{"formula": "Sr2Pd3PtBi4", "sg": "P-4m2", "xc": "r²SCAN+rVV10", "absorption cross section per unit volume of a small sphere in water from 400 to 700 nm [μm²/μm³]": 26, "absorption cross section per unit volume of a small sphere in water from 700 to 1350 nm [μm²/μm³]": 6.4}
{"formula": "CaPt2In5", "sg": "Immm", "xc": "r2SCAN", "absorption cross section per unit volume of a small sphere in water from 400 to 700 nm [μm²/μm³]": 15, "absorption cross section per unit volume of a small sphere in water from 700 to 1350 nm [μm²/μm³]": 4.1}
{"formula": "Sc2CoRu", "sg": "Fm-3m, No. 225", "xc": "r2SCAN", "absorption cross section per unit volume of a small sphere in water from 400 to 700 nm [μm²/μm³]": 15, "absorption cross section per unit volume of a small sphere in water from 700 to 1350 nm [μm²/μm³]": 5.6}
{"formula": "ZnAl5", "sg": "P4/mmm, No. 123", "xc": "r2SCAN", "absorption cross section per unit volume of a small sphere in water from 400 to 700 nm [μm²/μm³]": 3.2, "absorption cross section per unit volume of a small sphere in water from 700 to 1350 nm [μm²/μm³]": 1.0}
{"formula": "Y2CSb", "sg": "R-3m, No. 166", "xc": "r2SCAN", "absorption cross section per unit volume of a small sphere in water from 400 to 700 nm [μm²/μm³]": 26, "absorption cross section per unit volume of a small sphere in water from 700 to 1350 nm [μm²/μm³]": 6.1}
{"formula": "Hf2IrCu", "sg": "P4/mmm, No. 123", "xc": "r2SCAN", "absorption cross section per unit volume of a small sphere in water from 400 to 700 nm [μm²/μm³]": 18, "absorption cross section per unit volume of a small sphere in water from 700 to 1350 nm [μm²/μm³]": 5.0}
{"formula": "YScZn10", "sg": "Pmmm", "xc": "r2SCAN", "absorption cross section per unit volume of a small sphere in water from 400 to 700 nm [μm²/μm³]": 12, "absorption cross section per unit volume of a small sphere in water from 700 to 1350 nm [μm²/μm³]": 6.1}
{"formula": "Ti4CSe5", "sg": "C2/m, No. 12", "xc": "r2SCAN", "absorption cross section per unit volume of a small sphere in water from 400 to 700 nm [μm²/μm³]": 15, "absorption cross section per unit volume of a small sphere in water from 700 to 1350 nm [μm²/μm³]": 5.2}
{"formula": "Ag4Se", "sg": "I4/m", "xc": "r2SCAN", "absorption cross section per unit volume of a small sphere in water from 400 to 700 nm [μm²/μm³]": 16, "absorption cross section per unit volume of a small sphere in water from 700 to 1350 nm [μm²/μm³]": 6.8}
{"formula": "MgNiP", "sg": "Pnma, No. 62", "xc": "r2SCAN", "absorption cross section per unit volume of a small sphere in water from 400 to 700 nm [μm²/μm³]": 12, "absorption cross section per unit volume of a small sphere in water from 700 to 1350 nm [μm²/μm³]": 12}
{"formula": "HfTa5Ru6", "sg": "Cmmm, No. 65", "xc": "r2SCAN", "absorption cross section per unit volume of a small sphere in water from 400 to 700 nm [μm²/μm³]": 8.5, "absorption cross section per unit volume of a small sphere in water from 700 to 1350 nm [μm²/μm³]": 5.6}
{"formula": "YAgZn4", "sg": "P6/mmm, No. 191", "xc": "r2SCAN", "absorption cross section per unit volume of a small sphere in water from 400 to 700 nm [μm²/μm³]": 24, "absorption cross section per unit volume of a small sphere in water from 700 to 1350 nm [μm²/μm³]": 3.5}